* Mo at the Σ13 (31-40)[0001] STGB in hcp Ru, one solute atom per 0.83 nm²: PBEsol (remark: only its sign in r2SCAN was checked against measurements) Δ(2γ_int) per solute atom in the Rice-Wang model, solute in the as-cleaved position (negative = embrittling) 0.29 eV
* SiO2 (amorphous, low density), reaction Si-O + HF → Si-F + H-O of one molecule with one Si-O bond, at one 1.61 Å bond picked for a low transition state, with the attacked Si bonded to 4 O, and the leaving O to 2 Si at an angle of 125° to the bond, with the molecule beside it, before it reacts: r2SCAN+rVV10 (remark: the glass is a bond-switching model) distance between the attacked Si and the leaving O 1.63 Å, distance between the attacked Si and the F of the molecule 3.36 Å, separation between the incoming molecule's F and the transferred H 0.94 Å, distance of the transferred hydrogen atom from the leaving oxygen atom 1.75 Å
* gas-phase reaction RuHF2 → RuF + HF: r2SCAN-D4//PBE0-D3(BJ) (remark: not checked against measurements; spin-orbit coupling is treated only roughly) reaction enthalpy change, ΔH_rxn (298 K) 233.3 kJ/mol
* oxygen vacancy (V_O) in amorphous indium gallium oxide with In:Ga = 1:2: DD-PBE0 (remark: a learned potential made the glass; may be too deep; leaves out levels buried in the valence band; some of its traps are shallow in r2SCAN, and may ionise in a larger cell) σ_sites of the occupied KS defect level, charge 0 0.48 eV
* (0001) graphite surface, one impact of a neutral 5 eV Ar atom, incident at 60° from the normal, on a line that passes 1.80 Å from C at the top and 0.95 Å from C at the top, slab at 0 K, depths below the host's highest atom, negative above it: r2SCAN molecular dynamics (remark: one trajectory, not a mean) depth z of the projectile 72.8 fs into the simulation -2.26 Å, depth z of the projectile 88.4 fs into the simulation -2.37 Å, depth z of the projectile 104 fs into the simulation -2.57 Å, depth z of the projectile 119.6 fs into the simulation -2.82 Å, depth z of the projectile 150.7 fs into the simulation -3.34 Å, depth z of the projectile 166.3 fs into the simulation -3.61 Å
* a-La2Si2O7, reaction La-O + H2O → La-OH + H-O of one molecule with one La-O bond, at one 2.36 Å bond picked for a low product, with the attacked La bonded to 7 O, and the leaving O to 3 La at angles of 109° and 110° to the bond, in the product: r2SCAN+rVV10 (remark: a learned potential made the glass; other bonds change too; the molecule falls apart with no barrier; the attacked bond doesn't fully break) net charge on the attacked La by Bader partitioning 2.23 e, Bader charge of the leaving oxygen -1.34 e, q_Bader(O of the molecule) -1.35 e, q_Bader(transferred H) 0.60 e
* a-Si3N4 surface bearing 4.3 NH2 groups and 4.3 NH groups per nm², MoO2Cl2 adsorbed on a full inhibitor layer of benzoic acid (bound by PhCOOH + NH2* → C7H5O2* + NH3; 4.3 per nm²), less one molecule per cell,, 1.16 nm² cell: transition-state theory on r2SCAN+rVV10 (remark: not checked against measurements; one patch of a glass that a learned potential made; the slab has a lower form; with estimated vibrations) Arrhenius activation energy for molecular desorption (400 °C) 0.48 eV, log10 of the prefactor of molecular desorption in s⁻¹ at 400 °C 16.4, common logarithm of k_des in s⁻¹ for the molecularly adsorbed species leaving intact at 250 °C 11.8, common logarithm of k_des in s⁻¹ for the molecularly adsorbed species leaving intact at 400 °C 12.8
* Ir_5 cluster supported on a MoSe2 monolayer, unreacted with the surface: PBEsol (remark: the same calculation in r2SCAN+rVV10 missed its lab check) energy of the heaped or upright form less the flat-lying form -1.62 eV
* the CsCl-type RuAl(110) / 6 atomic planes of rock-salt TiN(001) / CsCl-type RuAl(110) junction, listed from the bottom up, matched at 7:10:7 surface cells, strained by up to 0.9%, each crystal's close-packed rows turned from the last one's by 9° then 9°: RPBE (remark: the same calculation in r2SCAN missed its lab check; an idealized interface) interfacial work of adhesion, TiN to upper RuAl 1.56 J/m2
* SiCl2CH3 adsorbed on the Si-terminated (112) surface of tetragonal MoSi2: rev-vdW-DF2 (remark: some starts fell apart, so it may be short-lived) net Bader charge of the adsorbate -0.14 e, work function shift on adsorption at 1 adsorbate per 1.24 nm² 0.13 eV, harmonic ν_max of the adsorbate 3032 cm-1
* clean (110)-oriented NiAl surface, Si atom (in SiH3; bonded to 3 H, and to 2 Ni of the surface) of reacted SiH3Cl (split into SiH3 (on Ni) and Cl (on Al and Ni)), coverage 1.08 per nm²: r2SCAN ΔSCF on r2SCAN+rVV10 geometries (remark: not checked against measurements; other products may be lower) Si 2p3/2 binding energy shift relative to Si bonded to 3 H and Cl in gas-phase SiH3Cl, with the work function of the adsorbate-free surface added -3.55 eV, initial-state part of the Si 2p3/2 shift (relative to Si bonded to 3 H and Cl in gaseous SiH3Cl, after adding the adsorbate-free surface's work function) -0.15 eV, final-state (screening) part of the Si 2p3/2 shift (relative to Si bonded to 3 H and Cl in gaseous SiH3Cl, after adding the adsorbate-free surface's work function) -3.40 eV
* bare r-SnO2(110) (rutile phase), O atom (in ClMoO2; bonded to Mo, and to Sn of the surface) of the adsorbed product of the step MoO2Cl2 → MoO2Cl* + Cl*, coverage 0.78 per nm²: r2SCAN+rVV10 (remark: the product may have lower forms) r(O-Mo) 1.79 Å, distance from adsorbate O to the bonded surface Sn atom 2.15 Å, height relative to the topmost heavy atom of the surface before adsorption 0.6 Å
* Re adatom on free-standing graphene with a H-passivated six-atom pore (one ring missing), one H on each of the 6 rim atoms: HSE06+rVV10 on r2SCAN+rVV10 geometries (remark: not checked against measurements; a trap on the path costs more to leave; assumes that the spin changes freely) through-sheet diffusion barrier from where the atom lands 0.80 eV
* diamond-cubic germanium (Fd-3m, cubic), germanium interstitial (Ge_i), at the measured lattice, charge +1, spin 1/2, about Cs symmetry, nucleus: Ge with 4 Ge at 2.44 to 2.46 Å, 3.39 Å from the atom with the most spin, mean of 2 alike: r2SCAN on HSE06 geometries (remark: this charge is never the stable one; the isotropic part lacks core polarization) a_iso(⁷³Ge) -9.97 MHz, ⁷³Ge dipolar hyperfine constant T (A∥ = a_iso + 2T) -0.35 MHz
* bare (111)-oriented rhodium surface, C atom (bonded to 3 H and N, and to Rh of the surface) of intact adsorbed Ta(NMe2)5, coverage 1.01 per nm²: RPBE ΔSCF on r2SCAN+rVV10 geometries (remark: its lab check passed, but had no case like this; at best metastable, as a reacted form is lower) BE(C 1s) relative to the Fermi edge with single-line experimental calibration 285.18 eV
* reaction AlCl3(PH3)(g) + e⁻ → AlCl3(g) + PH3⁺(g) + 2e⁻: r2SCAN-D4//ωB97X-D3(BJ) (remark: not checked against measurements) thermodynamic energy threshold E_thr at 0 K 10.49 eV